An In atom (bonded to 5 O at 2.04 to 2.22 Å) in a-InGaZnO (In:Ga:Zn = 1:4:1) (defect-free, melt-quenched sample 2) was studied in HSE06 on r2SCAN geometries (remark: such values missed their lab check, which had only other elements; a learned potential made the glass), where its quadrupole coupling C_Q of ¹¹⁵In equals -272 MHz.